compound & space group & system & theory & result & observed \\
\hline
In$_{3}$GaAl$_{2}$N$_{6}$ & P3m1, no. 156 & uniaxial [0001] strain of -2% & DFT-PBEsol & ⟨ε$_{⊥}$⟩ 0.589 % & - \\
ScLaCrGa$_{6}$ & F$\bar{4}$3m, no. 216 & - & DFT-r2SCAN & density of electronic states g(E) within roughly 0.2 eV on either side of the Fermi level 0.391 states/eV per atom; near-E$_{F}$ spin polarization 7.08 %; largest atomic spin magnetic moment 2.825 μ_B & - \\
HgZn$_{5}$Se$_{2}$Te$_{4}$ & P3m1, no. 156 & - & PET-OMat-S (machine-learned potential) & frequency of the lowest Γ-point optical mode (negative values denote imaginary frequencies) 20.54 cm-1 & - \\
SnPbSe$_{2}$ & R$\bar{3}$m, no. 166 & biaxial ε$_{∥}$ = -3.6%, (10$\bar{1}$0) plane & DFT-PBEsol & out-of-plane strain ε$_{⊥}$ for the (10$\bar{1}$0) orientation 3.532 % & - \\
WV$_{3}$As$_{4}$ & P$\bar{3}$m1, no. 164 & - & DFT-PBEsol & density ρ 8.830 g/cm3; nearest-neighbor distance averaged over all atoms 2.479 Å; a-axis lattice constant 3.233 Å; lattice parameter c 13.22 Å; mean distance d$_{avg}$ of the 6 nearest atoms from the As site 2.493 Å & - \\
Cd$_{3}$SeTe$_{2}$ & I$\bar{4}$m2, no. 119 & uniaxial [100] strain of -1.2% & HSE06@PBE & calculated minimum vertical band gap 1.248 eV & - \\
chalcopyrite-type zinc silicon phosphide & - & - & DFT-PBEsol & melting temperature 1347 K & melting point 1640 K \\
high quartz (silica) & - & uniaxial [0001] strain of -0.75% & PET-MAD-S 1.6 (machine-learned potential) & strain energy 0.214 meV/atom; uniaxial tensile stress (negative in compression) -0.693 GPa & - \\